Within scalar-relativistic Hartree-Fock, the S–Co pair (neutral atoms, isolated) (zero of energy at infinitely separated atoms, lowest electronic state obtained) (remark: not checked against measurements) is found to have a two-body interaction energy at 1.8 Å separation of 0.696 eV.
the Rh–Bi pair (neutral atoms, isolated) (zero of energy at infinitely separated atoms, lowest electronic state obtained) was studied in scalar-relativistic CCSD(T) (remark: not checked against measurements; lacks spin-orbit coupling, which matters here), where its two-body interaction energy at 2 Å separation equals 0.347 eV, its two-body interaction energy at 2.2 Å separation equals -1.761 eV and its two-body interaction energy at 2.4 Å separation equals -2.149 eV.
an isolated pair of neutral He and Mg atoms (lowest electronic state found, relative to the separate atoms) was studied in scalar-relativistic LDA (remark: not checked against measurements), where its two-body interaction energy at 0.05 Å separation equals 5044.4 eV, its two-body interaction energy at 0.07 Å separation equals 3249.9 eV, its two-body interaction energy at 0.1 Å separation equals 1966.7 eV, its two-body interaction energy at 0.125 Å separation equals 1395.8 eV, its two-body interaction energy at 0.15 Å separation equals 1031.9 eV and its two-body interaction energy at 0.2 Å separation equals 612.5 eV.
an isolated pair of neutral Lu and Au atoms (lowest electronic state found, relative to the separate atoms) was studied in scalar-relativistic LDA (remark: not checked against measurements), where its two-body interaction energy at 0.45 Å separation equals 7420.8 eV, its two-body interaction energy at 0.5 Å separation equals 5219.6 eV, its two-body interaction energy at 0.6 Å separation equals 2639.7 eV, its two-body interaction energy at 0.7 Å separation equals 1436.4 eV, its two-body interaction energy at 0.8 Å separation equals 816.6 eV and its two-body interaction energy at 0.9 Å separation equals 477.8 eV.
the He–Ne pair (neutral atoms, isolated) (zero of energy at infinitely separated atoms, lowest electronic state obtained) was studied in scalar-relativistic LDA (remark: the same calculation in r2SCAN missed its lab check on noble gases' repulsion below 80 eV), where its two-body interaction energy at 0.6 Å separation equals 42.35 eV, its two-body interaction energy at 0.7 Å separation equals 30.11 eV, its two-body interaction energy at 0.8 Å separation equals 21.16 eV, its two-body interaction energy at 0.9 Å separation equals 14.44 eV, its two-body interaction energy at 1 Å separation equals 9.617 eV and its two-body interaction energy at 1.1 Å separation equals 6.292 eV.
the As–Pb pair (neutral atoms, isolated) (zero of energy at infinitely separated atoms, lowest electronic state obtained) was studied in scalar-relativistic MP2 (remark: not checked against measurements; less sure, as one determinant describes the pair poorly), where its two-body interaction energy at 0.7 Å separation equals 998.1 eV.
the Fe–La pair (neutral atoms, isolated) (zero of energy at infinitely separated atoms, lowest electronic state obtained) was studied in scalar-relativistic Hartree-Fock (remark: not checked against measurements), where its two-body interaction energy at 0.7 Å separation equals 674.7 eV, its two-body interaction energy at 0.8 Å separation equals 402.4 eV, its two-body interaction energy at 0.9 Å separation equals 240.3 eV, its two-body interaction energy at 1 Å separation equals 145.5 eV, its two-body interaction energy at 1.1 Å separation equals 90.08 eV and its two-body interaction energy at 1.2 Å separation equals 57.25 eV.
the Mg–Tl pair (neutral atoms, isolated) (zero of energy at infinitely separated atoms, lowest electronic state obtained) was studied in scalar-relativistic Hartree-Fock (remark: not checked against measurements; lacks spin-orbit coupling, which matters here), where its two-body interaction energy at 0.9 Å separation equals 201.0 eV, its two-body interaction energy at 1 Å separation equals 129.7 eV, its two-body interaction energy at 1.1 Å separation equals 83.98 eV, its two-body interaction energy at 1.2 Å separation equals 55.39 eV, its two-body interaction energy at 1.3 Å separation equals 37.32 eV and its two-body interaction energy at 1.4 Å separation equals 25.67 eV.
the Be–Se pair (neutral atoms, isolated) (zero of energy at infinitely separated atoms, lowest electronic state obtained) was studied in scalar-relativistic PBE0 (remark: not checked against measurements), where its two-body interaction energy at 0.1 Å separation equals 9496.0 eV, its two-body interaction energy at 0.125 Å separation equals 6585.1 eV, its two-body interaction energy at 0.15 Å separation equals 4762.0 eV, its two-body interaction energy at 0.2 Å separation equals 2711.4 eV, its two-body interaction energy at 0.25 Å separation equals 1693.3 eV and its two-body interaction energy at 0.3 Å separation equals 1141.3 eV.
Within scalar-relativistic r2SCAN, an isolated pair of neutral Ag and Cs atoms (lowest electronic state found, relative to the separate atoms) (remark: not checked against measurements) is found to have a two-body interaction energy at 2.4 Å separation of -0.351 eV and a two-body interaction energy at 2.6 Å separation of -1.053 eV.
Within scalar-relativistic ωB97M-V, the Mo–Pt pair (neutral atoms, isolated) (zero of energy at infinitely separated atoms, lowest electronic state obtained) (remark: not checked against measurements; lacks spin-orbit coupling, which matters here) is found to have a two-body interaction energy at 1.8 Å separation of 2.165 eV, a two-body interaction energy at 2 Å separation of -1.243 eV and a two-body interaction energy at 2.2 Å separation of -2.207 eV.
the B–Te pair (neutral atoms, isolated) (zero of energy at infinitely separated atoms, lowest electronic state obtained) was studied in scalar-relativistic ωB97M-V (remark: not checked against measurements), where its two-body interaction energy at 1.6 Å separation equals -1.014 eV and its two-body interaction energy at 1.8 Å separation equals -3.325 eV.
an isolated pair of neutral K and Cr atoms (lowest electronic state found, relative to the separate atoms) was studied in scalar-relativistic LDA (remark: not checked against measurements), where its two-body interaction energy at 1.1 Å separation equals 47.54 eV, its two-body interaction energy at 1.2 Å separation equals 31.40 eV, its two-body interaction energy at 1.3 Å separation equals 20.74 eV, its two-body interaction energy at 1.4 Å separation equals 13.68 eV, its two-body interaction energy at 1.5 Å separation equals 9.084 eV and its two-body interaction energy at 1.6 Å separation equals 5.992 eV.
Within scalar-relativistic PBE0, the He–La pair (neutral atoms, isolated) (zero of energy at infinitely separated atoms, lowest electronic state obtained) (remark: not checked against measurements) is found to have a two-body interaction energy at 1.4 Å separation of 6.697 eV, a two-body interaction energy at 1.5 Å separation of 4.573 eV, a two-body interaction energy at 1.6 Å separation of 3.085 eV, a two-body interaction energy at 1.8 Å separation of 1.369 eV, a two-body interaction energy at 2 Å separation of 0.617 eV and a two-body interaction energy at 2.2 Å separation of 0.319 eV.
Within scalar-relativistic r2SCAN, the B–Cr pair (neutral atoms, isolated) (zero of energy at infinitely separated atoms, lowest electronic state obtained) (remark: not checked against measurements) is found to have a two-body interaction energy at 0.8 Å separation of 52.54 eV, a two-body interaction energy at 0.9 Å separation of 29.82 eV, a two-body interaction energy at 1 Å separation of 17.13 eV, a two-body interaction energy at 1.1 Å separation of 9.894 eV, a two-body interaction energy at 1.2 Å separation of 5.552 eV and a two-body interaction energy at 1.3 Å separation of 2.830 eV.
Within scalar-relativistic Hartree-Fock, the Br–Ta pair (neutral atoms, isolated) (zero of energy at infinitely separated atoms, lowest electronic state obtained) (remark: not checked against measurements; lacks spin-orbit coupling, which matters here) is found to have a two-body interaction energy at 1.8 Å separation of 5.016 eV, a two-body interaction energy at 2 Å separation of -0.130 eV and a two-body interaction energy at 2.2 Å separation of -2.348 eV.
Within scalar-relativistic LDA, the Ar–Cs pair (neutral atoms, isolated) (zero of energy at infinitely separated atoms, lowest electronic state obtained) (remark: not checked against measurements) is found to have a two-body interaction energy at 3.25 Å separation of 0.010 eV, a two-body interaction energy at 3.5 Å separation of -0.025 eV and a two-body interaction energy at 3.75 Å separation of -0.035 eV.
Within scalar-relativistic MP2, the Mo–Tl pair (neutral atoms, isolated) (zero of energy at infinitely separated atoms, lowest electronic state obtained) (remark: not checked against measurements; lacks spin-orbit coupling, which matters here) is found to have a two-body interaction energy at 1.1 Å separation of 183.0 eV, a two-body interaction energy at 1.2 Å separation of 121.0 eV, a two-body interaction energy at 1.3 Å separation of 81.38 eV, a two-body interaction energy at 1.4 Å separation of 55.33 eV, a two-body interaction energy at 1.5 Å separation of 37.72 eV and a two-body interaction energy at 1.6 Å separation of 25.17 eV.
Within scalar-relativistic ωB97M-V, the Al–Ag pair (neutral atoms, isolated) (zero of energy at infinitely separated atoms, lowest electronic state obtained) (remark: not checked against measurements) is found to have a two-body interaction energy at 1.1 Å separation of 63.29 eV, a two-body interaction energy at 1.2 Å separation of 39.86 eV, a two-body interaction energy at 1.3 Å separation of 25.36 eV, a two-body interaction energy at 1.4 Å separation of 16.01 eV, a two-body interaction energy at 1.5 Å separation of 9.936 eV and a two-body interaction energy at 1.6 Å separation of 5.916 eV.
Within scalar-relativistic PBE0, an isolated pair of neutral S and Fe atoms (lowest electronic state found, relative to the separate atoms) (remark: not checked against measurements) is found to have a two-body interaction energy at 0.5 Å separation of 820.9 eV, a two-body interaction energy at 0.6 Å separation of 476.0 eV, a two-body interaction energy at 0.7 Å separation of 278.2 eV, a two-body interaction energy at 0.8 Å separation of 158.0 eV, a two-body interaction energy at 0.9 Å separation of 92.19 eV and a two-body interaction energy at 1 Å separation of 56.45 eV.
an isolated pair of neutral Ar and Ba atoms (lowest electronic state found, relative to the separate atoms) was studied in scalar-relativistic ωB97M-V (remark: not checked against measurements), where its two-body interaction energy at 1.2 Å separation equals 93.43 eV, its two-body interaction energy at 1.3 Å separation equals 66.41 eV, its two-body interaction energy at 1.4 Å separation equals 48.14 eV, its two-body interaction energy at 1.5 Å separation equals 34.65 eV, its two-body interaction energy at 1.6 Å separation equals 25.02 eV and its two-body interaction energy at 1.8 Å separation equals 13.19 eV.
Within scalar-relativistic LDA, the Ni–Mo pair (neutral atoms, isolated) (zero of energy at infinitely separated atoms, lowest electronic state obtained) (remark: not checked against measurements) is found to have a two-body interaction energy at 0.25 Å separation of 11843.3 eV, a two-body interaction energy at 0.3 Å separation of 7585.2 eV, a two-body interaction energy at 0.35 Å separation of 5083.8 eV, a two-body interaction energy at 0.4 Å separation of 3533.0 eV, a two-body interaction energy at 0.45 Å separation of 2512.3 eV and a two-body interaction energy at 0.5 Å separation of 1837.0 eV.
the F–S pair (neutral atoms, isolated) (zero of energy at infinitely separated atoms, lowest electronic state obtained) was studied in scalar-relativistic ωB97M-V (remark: not checked against measurements), where its two-body interaction energy at 0.35 Å separation equals 952.5 eV, its two-body interaction energy at 0.4 Å separation equals 683.7 eV, its two-body interaction energy at 0.45 Å separation equals 509.7 eV, its two-body interaction energy at 0.5 Å separation equals 392.6 eV, its two-body interaction energy at 0.6 Å separation equals 237.9 eV and its two-body interaction energy at 0.7 Å separation equals 132.5 eV.
the Ga–Xe pair (neutral atoms, isolated) (zero of energy at infinitely separated atoms, lowest electronic state obtained) was studied in scalar-relativistic ωB97M-V (remark: not checked against measurements), where its two-body interaction energy at 0.7 Å separation equals 803.3 eV, its two-body interaction energy at 0.8 Å separation equals 489.6 eV, its two-body interaction energy at 0.9 Å separation equals 301.1 eV, its two-body interaction energy at 1 Å separation equals 190.4 eV, its two-body interaction energy at 1.1 Å separation equals 124.7 eV and its two-body interaction energy at 1.2 Å separation equals 84.21 eV.
the C–Ga pair (neutral atoms, isolated) (zero of energy at infinitely separated atoms, lowest electronic state obtained) was studied in scalar-relativistic PBE0 (remark: not checked against measurements), where its two-body interaction energy at 1.5 Å separation equals -0.125 eV and its two-body interaction energy at 1.6 Å separation equals -1.625 eV.
the Zn–Bi pair (neutral atoms, isolated) (zero of energy at infinitely separated atoms, lowest electronic state obtained) was studied in scalar-relativistic LDA (remark: not checked against measurements), where its two-body interaction energy at 0.8 Å separation equals 541.5 eV, its two-body interaction energy at 0.9 Å separation equals 333.4 eV and its two-body interaction energy at 1 Å separation equals 206.8 eV.
Within scalar-relativistic Hartree-Fock, the Sr–Sb pair (neutral atoms, isolated) (zero of energy at infinitely separated atoms, lowest electronic state obtained) (remark: not checked against measurements) is found to have a two-body interaction energy at 0.7 Å separation of 990.4 eV, a two-body interaction energy at 0.8 Å separation of 600.2 eV, a two-body interaction energy at 0.9 Å separation of 376.3 eV, a two-body interaction energy at 1 Å separation of 246.8 eV, a two-body interaction energy at 1.1 Å separation of 167.9 eV and a two-body interaction energy at 1.2 Å separation of 116.9 eV.
Within scalar-relativistic ωB97M-V, the Mn–Os pair (neutral atoms, isolated) (zero of energy at infinitely separated atoms, lowest electronic state obtained) (remark: not checked against measurements) is found to have a two-body interaction energy at 0.3 Å separation of 10438.0 eV, a two-body interaction energy at 0.35 Å separation of 6929.2 eV, a two-body interaction energy at 0.4 Å separation of 4695.8 eV, a two-body interaction energy at 0.45 Å separation of 3275.8 eV, a two-body interaction energy at 0.5 Å separation of 2351.0 eV and a two-body interaction energy at 0.6 Å separation of 1274.2 eV.
Within scalar-relativistic ωB97M-V, the Zr–Au pair (neutral atoms, isolated) (zero of energy at infinitely separated atoms, lowest electronic state obtained) (remark: not checked against measurements) is found to have a two-body interaction energy at 0.8 Å separation of 683.4 eV, a two-body interaction energy at 0.9 Å separation of 412.0 eV, a two-body interaction energy at 1 Å separation of 252.9 eV, a two-body interaction energy at 1.1 Å separation of 158.0 eV, a two-body interaction energy at 1.2 Å separation of 99.96 eV and a two-body interaction energy at 1.3 Å separation of 63.71 eV.
Within scalar-relativistic MP2, an isolated pair of neutral Cl and Sr atoms (lowest electronic state found, relative to the separate atoms) (remark: not checked against measurements) is found to have a two-body interaction energy at 0.7 Å separation of 445.1 eV, a two-body interaction energy at 0.8 Å separation of 293.6 eV, a two-body interaction energy at 0.9 Å separation of 196.6 eV, a two-body interaction energy at 1 Å separation of 131.0 eV, a two-body interaction energy at 1.1 Å separation of 87.60 eV and a two-body interaction energy at 1.2 Å separation of 59.81 eV.
the W–Tl pair (neutral atoms, isolated) (zero of energy at infinitely separated atoms, lowest electronic state obtained) was studied in scalar-relativistic r2SCAN (remark: not checked against measurements), where its two-body interaction energy at 0.45 Å separation equals 7882.5 eV, its two-body interaction energy at 0.5 Å separation equals 5494.6 eV, its two-body interaction energy at 0.6 Å separation equals 2822.4 eV, its two-body interaction energy at 0.7 Å separation equals 1567.4 eV, its two-body interaction energy at 0.8 Å separation equals 909.9 eV and its two-body interaction energy at 0.9 Å separation equals 546.9 eV.
Within scalar-relativistic LDA, the Mn–Ni pair (neutral atoms, isolated) (zero of energy at infinitely separated atoms, lowest electronic state obtained) (remark: not checked against measurements) is found to have a two-body interaction energy at 2 Å separation of -3.391 eV.